1. CH5NO2 [Pc]: BEEF-vdW (remark: without LO-TO splitting) ω_max(Γ) 3213 cm⁻¹
2. CaAl2S4 [I422]: PBEsol+SOC (remark: without LO-TO splitting) ω_max(Γ) 507 cm⁻¹